Calculated properties

With r2SCAN+rVV10, we obtain for Zr at the Nb position (site 2 of 2) in monoclinic LaYNb2O8 in C2 (x_Zr = 25%) a calculated largest eigenvalue gap in the neighborhood of the Fermi level of 3.988 eV and a calculated energy gap between occupied and unoccupied states of 0.000 eV.
With DFT (r2SCAN), we obtain for In at the Sn position (site 2 of 5) in monoclinic NaSn2 in C2/m (substituted fraction x = 1/16) an average DOS within approximately ±0.4 eV of the Fermi level of 0.164 states/eV per atom.
With DFT-PBE, we obtain for a two-dimensional crystal of NiGa2S4 an ionization potential of 4.5 eV.
With SevenNet-0+D3(BJ) (machine-learned potential), we obtain for a two-dimensional crystal of orthorhombic Al2PCl in Pmn21 (thickness 1 layer) a formation energy of -0.6 eV atom⁻¹.
With PET-MAD-S 1.6 (machine-learned potential), we obtain for a neutral vacancy on the Si sublattice in tetragonal Ta2Si in I4/mcm (24-atom supercell, Ta-rich conditions) an E_form of 1.3 eV.
Calculations on orthorhombic ScTiN2 in Pmmn with DFT-PBE yield a unit-cell parameter a of 3.081 Å, a length of lattice vector b of 4.382 Å, a unit-cell parameter c of 6.198 Å, a calculated density of 4.797 g cm⁻³, an avg. NN distance rNN of 2.150 Å and a smallest interatomic separation of 2.128 Å.
Calculations on monoclinic Sb6SSe2Te6 in Cm with r2SCAN+D3(BJ) yield a CBM effective mass of 0.20 mₑ.
Calculations on rhombohedral GeSb2SeTe3 in R3m with DFT (LDA) yield a G_VRH of 29.46 GPa, a VRH Young's modulus of 72.88 GPa, a single-crystal elastic constant C11 of 92.85 GPa, a single-crystal elastic constant C12 of 25.25 GPa and a single-crystal elastic constant C13 of 30.87 GPa.